{"formula": "a-Al2O3 with an OH site density of 7.2 sites/nm²", "case": "inhibitor layer of octylphosphonic acid (bound by OctPO3H2 → OctPO3H2*), 1.11 nm² cell", "xc": "rev-vdW-DF2//r2SCAN+rVV10", "remark": "r2SCAN+rVV10 missed its lab check on layers' densities and losses; one patch of a glass that a learned potential made; some protons have moved; the slab has a lower form", "full-layer coverage, until sites run out or further molecules gain over 0.8 eV less than the first [molecules per nm²]": 4.5}